Simulation summary

Formula & Case & Functional & Remark & Result \\
\hline
surface reaction CoI* ⟶ Co* + I* on the Co/Si-terminated CoSi$_{2}$(110) slab & - & harmonic transition-state theory on optB88-vdW//rev-vdW-DF2 & the same calculation in rev-vdW-DF2 missed its lab check on barriers & log10 of the forward rate constant in s⁻¹ (200 °C) 9.8; log10 of the forward rate constant in s⁻¹ (300 °C) 10.2; log10 of the forward rate constant in s⁻¹ (400 °C) 10.5; log10 of the backward rate constant in s⁻¹ (300 °C, per site at unit coverages) 8.5 \\
reaction Ru(MeCp)2* → Ru(MeCp)* + (MeCp)* on Ru(0001) precovered with 1.3 (MeCp) per nm² & 1.59 nm² cell & harmonic transition-state theory on optB88-vdW//rev-vdW-DF2 & the same calculation in rev-vdW-DF2 missed its lab check on clean surfaces' barriers; DFT didn't follow the whole path; may be too fast, as any rise to the separated fragments isn't counted & log10 of the forward rate constant in s⁻¹ (200 °C) -1.7; log10 of the forward rate constant in s⁻¹ (300 °C) 1.0; log10 of the forward rate constant in s⁻¹ (400 °C) 2.8; log10 of the reaction probability per collision from the gas (300 °C, if the layer doesn't block it) -7.2 \\
surface reaction RhCl(CO)$_{2}$* + B* ⟶ Rh(CO)$_{2}$* + BCl* on the Rh(100) slab & - & harmonic transition-state theory on r2SCAN+rVV10//rev-vdW-DF2 & the same calculation in rev-vdW-DF2 missed its lab check on barriers & log10 of the forward rate constant in s⁻¹ (200 °C, per site at unit coverages) 3.8; log10 of the forward rate constant in s⁻¹ (300 °C, per site at unit coverages) 5.3; log10 of the forward rate constant in s⁻¹ (400 °C, per site at unit coverages) 6.4; log10 of the backward rate constant in s⁻¹ (300 °C, per site at unit coverages) 8.4 \\
reaction IrCp(CO)2* + O* → IrCp(CO)* + CO2* on Ir(100) & - & harmonic transition-state theory on optB88-vdW//rev-vdW-DF2 & the same calculation in rev-vdW-DF2 missed its lab check on barriers; an adsorbate's ring lies on the surface, and has nearly left its metal; the saddle is only one stage's, and another may be higher; DFT didn't follow the whole path & log10 of the forward rate constant in s⁻¹ (200 °C, per site at unit coverages) -7.9; log10 of the forward rate constant in s⁻¹ (300 °C, per site at unit coverages) -4.3; log10 of the forward rate constant in s⁻¹ (400 °C, per site at unit coverages) -1.7; log10 of the backward rate constant in s⁻¹ (300 °C, per site at unit coverages) 1.1 \\
reaction MoCp(NO)* → Mo(Cp)* + NO* on Mo(111) & - & harmonic transition-state theory on r2SCAN+rVV10//rev-vdW-DF2 & the same calculation in rev-vdW-DF2 missed its lab check on barriers; only an estimate, as no saddle converged & log10 of the forward rate constant in s⁻¹ (200 °C) 9.0; log10 of the forward rate constant in s⁻¹ (300 °C) 9.6; log10 of the forward rate constant in s⁻¹ (400 °C) 9.9 \\
Ni(C$_{2}$H$_{4}$)Cl* dissociation to NiCl* + C$_{2}$H$_{4}$* on NiAl(100)-Al & - & harmonic transition-state theory on rev-vdW-DF2 & this method missed its lab check on barriers & log10 of the forward rate constant in s⁻¹ (200 °C) 7.3; log10 of the forward rate constant in s⁻¹ (300 °C) 8.4; log10 of the forward rate constant in s⁻¹ (400 °C) 9.1; log10 of the backward rate constant in s⁻¹ (300 °C, per site at unit coverages) 5.9 \\
the reaction CCCHC(C)O* → CCCHCC* + O* on Al/Cu-terminated θ-CuAl2(101) & - & harmonic transition-state theory on r2SCAN+rVV10//rev-vdW-DF2 & the same calculation in rev-vdW-DF2 missed its lab check on barriers; the surface itself rearranges; a much lower path may exist & log10 of the forward rate constant in s⁻¹ (200 °C) 0.9; log10 of the forward rate constant in s⁻¹ (300 °C) 3.0; log10 of the forward rate constant in s⁻¹ (400 °C) 4.6; log10 of the backward rate constant in s⁻¹ (300 °C, per site at unit coverages) -4.4 \\
splitting of surface-bound CH$_{3}$O into surface-bound CH$_{3}$ and one oxygen adatom on the silicon/titanium-terminated (131) face of C54 TiSi$_{2}$ (a-axis shortest, c-axis longest) & - & harmonic transition-state theory on r2SCAN+rVV10//rev-vdW-DF2 & the same calculation in rev-vdW-DF2 missed its lab check on barriers & log10 of the forward rate constant in s⁻¹ (200 °C) -2.4; log10 of the forward rate constant in s⁻¹ (300 °C) 0.1; log10 of the forward rate constant in s⁻¹ (400 °C) 1.9; log10 of the backward rate constant in s⁻¹ (300 °C, per site at unit coverages) -10.5 \\
reaction SiH3N(CH3)2* → N(CH3)2* + SiH3* on Ni/Si-terminated NiSi(111) precovered with 3.5 N(CH3)2 per nm² & 1.16 nm² cell & harmonic transition-state theory on RPBE//rev-vdW-DF2 & an adsorbed state may be short-lived; the barrier may be far too high, as the path may not begin at the reactant's lowest pose; the layer rearranges into a higher form than its reference, and a lower one may exist; getting through the layer probably has a higher barrier; may be too fast, as any rise to the separated fragments isn't counted; the reactant is unbound in this method, so this means little & log10 of the forward rate constant in s⁻¹ (200 °C) -12.2; log10 of the forward rate constant in s⁻¹ (300 °C) -8.3; log10 of the forward rate constant in s⁻¹ (400 °C) -5.7 \\